Formula	Space group	Method	Remark	Result	measured
Ta$_{14}$NbSn	#65	r²SCAN	-	Ta 5d electron count per atom (filled states) 4.0; band center ε_5d − E$_{F}$ of occupied Ta states -1.78 eV; Nb 4d electron count per atom (filled states) 4.4; band center ε_4d − E$_{F}$ of occupied Nb states -1.72 eV; Sn 5s electron count per atom (filled states) 1.2; band center ε_5s − E$_{F}$ of occupied Sn states -8.71 eV	-
P$_{4}$S$_{10}$ (phosphorus(V) sulfide)	#2	r²SCAN+rVV10	-	ΔE$_{f}$ -0.21 eV per atom	formation enthalpy = -309.2 kJ/mol (298 K)
Sc2O2Se	I4/mmm	r²SCAN	-	electron effective mass for density of states calculations 5.5 m0; effective density of states in the conduction band at 300 K 3.2e+20 cm^-3; energy distance from the lowest conduction band to the next 0.98 eV; effective mass of a hole (m*$_{h}$) 0.54 m0; hole density-of-states effective mass 3.2 m0; effective density of states at the valence band edge at 300 K 1.5e+20 cm^-3	-
Cs$_{2}$Rb$_{3}$AgCl$_{6}$	#12	r²SCAN+rVV10	-	Ag–Cl nearest-neighbor distance 2.52 Å; Rb–Cl nearest-neighbor distance 3.15 Å; Cs–Cl nearest-neighbor distance 3.36 Å	-
TiVNi	P4/nmm	r²SCAN	-	450 nm reflectance 53 %; 550 nm reflectance 54 %; 633 nm reflectance 55 %; 650 nm reflectance 55 %	-
ScInBr4	C2/m	r²SCAN + spin-orbit coupling	-	hole-band spin splitting 0.00 meV; linear spin-splitting coefficient for holes 0.00 eV Å; conduction-band spin splitting 0.00 meV; SOC-induced spin-splitting parameter α (conduction band) 0.00 eV Å	-
Sr$_{2}$MgAl$_{3}$	#166	r²SCAN	metallic, and in good metals electrons carry most of the heat	K/μ 1.27; P-wave velocity V$_{P}$ 5.40 km s⁻¹; transverse wave speed c$_{T}$ 3.35 km s⁻¹; Debye sound velocity v$_{D}$ 3.69 km s⁻¹; T$_{Debye}$ 376 K; minimum lattice thermal conductivity 0.79 W/m·K	-
InHfF$_{5}$	#14	r²SCAN	-	volume 15.0 A^3/atom	-